Mn3Fe7Pt2Pd2 [P4mm]
functional: SevenNet-l3i5 (machine-learned potential)
remark: not the ground state
elastic constant C44: 79.80 GPa
Poisson's ratio (Hill average): 0.369
longitudinal speed of sound in a polycrystal: 5.301 km/s
transverse speed of sound in a polycrystal: 2.413 km/s
elastic Debye temperature: 348.7 K

BaLaTi2C5 [P4/mmm, #123]
functional: SevenNet-l3i5 (machine-learned potential)
elastic constant C44: 39.48 GPa
Poisson's ratio (Hill average): 0.369
longitudinal speed of sound in a polycrystal: 6.417 km/s
transverse speed of sound in a polycrystal: 2.928 km/s
elastic Debye temperature: 389.9 K

Sc5Ru4In [P4/mmm, #123]
functional: PET-OMat-S (machine-learned potential)
elastic constant C44: 41.50 GPa
Poisson's ratio (Hill average): 0.316
longitudinal speed of sound in a polycrystal: 4.958 km/s
transverse speed of sound in a polycrystal: 2.574 km/s
elastic Debye temperature: 328.5 K

WCrO6 [P4/nmm]
functional: PET-OMAD-S (machine-learned potential)
elastic constant C44: 22.49 GPa
highest zone-centre vibration of the computed cell: 1129 cm⁻¹
Poisson's ratio (Hill average): 0.177
longitudinal speed of sound in a polycrystal: 4.899 km/s
transverse speed of sound in a polycrystal: 3.069 km/s
elastic Debye temperature: 417.2 K